Computed values

According to r2SCAN, Li2AgPO4 in I-42m has a distance to the next valence band of 1.01 eV.